First-principles data

## TiMn2S6 (C2/m), at 4 GPa
hybrid DFT (HSE06) results
magnetic moment per atom: 0.7 μB/atom